DFT results

According to HSE06+D3, a 2D form of GaInSeTe (space group No. 186) (2-layer) (remark: doubtful) has an ionization energy of 6.11 eV.
According to SevenNet-l3i5 (machine-learned potential), CoRuSi2Zr2 (space group No. 12) has an average volume per atom of 15.6 Å³ per atom.
At the r2SCAN level, Zr substituting for La in La3Ru2 (space group R-3c) (1 in 18) shows an a of 7.217 Å, a c-axis lattice parameter of 18.66 Å, an average nearest-neighbor distance at the 4-coordinate dopant site of 2.651 Å and a relative change in volume per atom of -1.757 %.
At the r2SCAN level, the (11-20) face of MoNbTi (space group No. 156) (thickness t = 4.5 Å) shows an average nearest-neighbor distance of 2.517 Å, a geometric slab thickness excluding atomic radii of 2.167 Å and a minimum distance between any two atoms of 2.509 Å.
At the r2SCAN level, the (110) face of Hf5Pd3 (space group No. 123) (thickness t = 6.9 Å) shows an average nearest-neighbor distance of 2.768 Å, a geometric slab thickness excluding atomic radii of 4.938 Å and a minimum distance between any two atoms of 2.700 Å.
At the HSE06 level, the (11-20) face of Ba4CuIrZn2 (space group No. 187) (thickness t = 11.1 Å) shows a theoretical band gap of 0.00 eV.
According to PBEsol, the (100) surface of SrCa2Zn2 (space group Cmmm) (6.6 Å film) has an E_surf of 0.66 J/m2.
At the evGW0@r2SCAN level, a neutral As interstitial in Ga5As4Sb (space group I-4) (40-atom cell) shows a theoretical largest spacing between adjacent energy levels near the Fermi level of 0.521 eV and a theoretical energy gap between occupied and unoccupied states of 0.521 eV.
According to r2SCAN+rVV10, the neutral V_Zn defect (site 3 of 7) in S4Te3Zn7 (space group No. 160) (simulation box of 42 atoms) (remark: doubtful: the moment doesn't fit the electron count, so bands are partly filled on this k-mesh) has a total spin moment ms of the cell of 0.793 Bohr magnetons and a maximum spin magnetic moment on a single atom of 0.154 Bohr magnetons.
At the r2SCAN+SOC level, the (100) face of Au3Pd4Sn2 (space group No. 12) (thickness t = 8.4 Å) shows a DOS near EF (about ±0.2 eV) of 0.431 states/eV per atom.
At the r2SCAN level, AgGe2Zr (space group No. 129) shows an a of 3.861 Å, a c-axis lattice parameter of 9.683 Å, a mass density of 7.921 g cm⁻³, an average nearest-neighbor distance of 2.758 Å and a mean bond length at the Ge site for 8-fold coordination of 2.801 Å.
According to MACE-MPA-0 (machine-learned potential), the neutral Pt_Ti defect (site 2 of 2) in GePt4Si3Ti4 (space group No. 121) (24-atom supercell, referenced to the pure elements) has a ΔEf of 2.77 eV.
According to PBEsol, a film with its surfaces parallel to the (110) planes of Fe4Ir (approximately 9 Å thick, {310} in cubic notation, with molybdenum replacing the outermost iron) has a DOS near EF (about ±0.2 eV) of 1.178 states/eV per atom, a spin polarization ratio near the Fermi energy of -12.77 % and a maximum spin magnetic moment on a single atom of 2.561 Bohr magnetons.
At the HSE12s level, the (001) surface of RbNaCdO2 (space group C2/c) (4.8 Å film) shows an ionization energy of 3.54 eV.
At the HSE06 level, the (100) face of Cl5Cs2NbSe (space group No. 107) (thickness t = 7.3 Å) shows an average nearest-neighbor distance of 2.655 Å, a geometric slab thickness excluding atomic radii of 6.945 Å and a minimum distance between any two atoms of 2.313 Å.
At the LDA level, Ge3Hg4SnSr6 (space group No. 5) (remark: doubtful: it includes the strain energy of another functional's geometry) shows an alloy formation enthalpy from the Immm parent compounds Sr3Hg2Sn2 and Sr3Hg2Ge2 of 8.958 meV atom⁻¹.